Simulation summary

At the HSE06 hybrid DFT level, Te substituting for As (site 1 of 2) in Ga2Al2PAs3 [Pmm2] (1 in 12) shows a calculated widest DOS gap near the Fermi level E_F of 1.694 eV and a calculated occupied-unoccupied gap of 0.000 eV.
At the HSE06+D3(BJ) level, As_{Se} (site 4 of 5) in HfPt3Se5Te3 [#156] (1/15 substitution) shows an average DOS within approximately ±0.4 eV of the Fermi level of 0.182 states/eV per atom.
According to DFT (PBEsol), Au_{Ni} (site 4 of 4) in RhCoNi4Al6 [#25] (1/8 substitution) has a substitutional energy of 1.01 eV.
At the LAK level, BaSrOsRhO6 [#146] shows an E_f of -2.07 eV atom⁻¹.
At the HSE06 hybrid DFT level, scandium monosulfide [#194] shows an average DOS within approximately ±0.4 eV of the Fermi level of 0.306 states/eV per atom.
According to mBEEF, a slab model of the (110) surface of Sc5GeS4 (~12 Å slab cut parallel to {210} of the cubic parent structure, with Y occupying the outermost Sc sites) has a calculated band-gap energy of 0.00 eV.
According to r2SCAN meta-GGA, C substituting for B in Cr2B [I4/mcm] (1 in 8) has a cell parameter a of 5.088 Å, a length of lattice vector c of 4.253 Å, a mean dopant-site bond length (CN = 10) of 2.167 Å and a volumetric strain based on volume per atom of -0.596 %.
At the DFT (PBEsol) level, N_{i}^0 in Co2Sb3 [#167] (calculated in a cell of 30 atoms) (remark: doubtful: the average over energy may be far from the value at the Fermi level itself, and can even change the other way) shows an average DOS within approximately ±0.4 eV of the Fermi level of 0.641 states/eV per atom.
At the r2SCAN meta-GGA level, a neutral In-on-Co antisite in InCoSb [F-43m] (24-atom cell) shows an average DOS within approximately ±0.4 eV of the Fermi level of 0.398 states/eV per atom.
According to r²SCAN+D3(BJ)-ATM, Ca substituting for La in Ba3Mg4La [P4/mmm] (1 in 4) has an average DOS within approximately ±0.4 eV of the Fermi level of 0.925 states/eV per atom.
At the r2SCAN meta-GGA level, MoPt2Si2Ge [#26] shows an E_f of -0.55 eV atom⁻¹.
According to GAM, an atomically thin sheet of ZrTeHI (remark: doubtful) has an ionisation energy of 4.38 eV.